When Ta-doped Ti(0001) (one substitutional Ta in the topmost layer) is calculated with RPBE on rescaled rev-vdW-DF2 geometries (remark: the same calculation in rev-vdW-DF2 missed its lab check on pure metals; magnetic, but relaxed without spin; reference state: magnetic, but relaxed without spin), the segregation energy ΔE_seg referenced to a like site 4.5 Å beneath the surface (negative values favour this site) is 0.12 eV.
When the band of the Mo-O stretch of O bonded to Al and Mo (one mode per cell) at the reacting site after the step O-H* + MoF6 → O-MoF5* + HF on hydroxyl-terminated α-Al2O3(0001) (15.3 μ-OH/nm²) (slab model with a cell area of 1.4 nm²) is calculated with rev-vdW-DF2 (remark: not checked against measurements; the product may have lower forms), the IR intensity per cell from the dynamic dipole normal to the surface is 150 km/mol.
We ran harmonic transition-state theory on r²SCAN+rVV10//rev-vdW-DF2 on SiCl* → Cl* + Si* on Si-terminated IrSi(011) (b < a < c setting) (remark: the same calculation in rev-vdW-DF2 missed its lab check on barriers; the saddle is mainly another motion than the bond's breaking) and found that its log10(kf/s⁻¹) at 200 °C is 7.3, its log10(kf/s⁻¹) at 300 °C is 8.2, its log10(kf/s⁻¹) at 400 °C is 8.9 and its base-10 logarithm of the per-site reverse rate constant in s⁻¹ at 300 °C and unit coverages is 6.0.
We ran RPBE//r²SCAN+rVV10 on the removal of one surface atom as SiH(g) on 4H-SiC(0001), with one H on each top Si atom (in-plane supercell area: 0.98 nm2) (remark: not checked against measurements; an upper bound; on the hexagonally stacked one of this polytype's two terraces) and found that its E_rem, lowest value among the sites found, any ligands sourced from the surface is 8.96 eV.